DFT results

the copper(111)/yttrium orthovanadate (100) (zircon structure) interface was studied in r2SCAN+rVV10, where its interface spacing equals 1.93 Å.

the antimony(0001)/aluminum nitride (10−10) (wurtzite structure) interface was studied in r2SCAN+rVV10, where its interface spacing equals 2.37 Å.

Ag(111) on In2O3(0001) (corundum structure) was studied in r2SCAN+rVV10, where its interface spacing equals 2.10 Å.

RuAl(110) on O-ended PtCoO2(01−11) (delafossite structure) was studied in r2SCAN+rVV10, where its interface spacing equals 1.46 Å.

the beryllium(0001)/scandium oxide (110) (bixbyite structure) interface was studied in r2SCAN+rVV10, where its interface spacing equals 1.09 Å.

Within r2SCAN+rVV10, the bismuth(0001)/aluminum fluoride (01−12) (rhombohedral trifluoride structure) interface is found to have an interface spacing of 2.07 Å.

the ruthenium aluminide (110)/zirconia(001) (baddeleyite structure) interface was studied in r2SCAN+rVV10, where its interface spacing equals 1.53 Å.

Within r2SCAN+rVV10, Cu(111) on Li2CO3(001) (zabuyelite structure) is found to have an interface spacing of 2.56 Å.